Computed values

* extra O atom at an interstitial site near the amorphous Al₂O₃/amorphous SiO₂ interface, z = 4.7 Å into a-Al₂O₃ (z = 0 at interface 1), bonding neighbors: q = +1, 2 Al + 1 O, and q = -2, 3 Al: HISS (remark: one site in one model; a metastable level in HSE06; includes a wider rearrangement of the stack; not converged with the cell's size; the same calculation in HSE06 missed its lab check) defect level (0/-1) above E_V of a-Al₂O₃ 3.04 eV